Q: What does r²SCAN on r²SCAN+rVV10 geometries give for the adsorbed product of the step O-H* + ZnEt2 → O-ZnEt* + C2H6 on amorphous HfO2 surface with OH at an areal density of 6.7 nm⁻² (θ = 0.84 nm⁻²) (remark: one small patch, and a learned potential made the glass; the product may have lower forms)?
A: The shift of the vacuum level by the adsorbate (relative to the adsorbate-free surface) is 0.14 eV.

Task: estimate the r²SCAN on r²SCAN+rVV10 geometries result for intact adsorbed NEt3 on Si(100)(2×1) with 0.5 ML OH and 0.5 ML H paired on each dimer, with OH confined to one side of the row (θ = 0.85 nm⁻²) (remark: the surface is metastable, as it has a lower form).
Answer: shift of the vacuum level by the adsorbate (relative to the adsorbate-free surface) -0.52 eV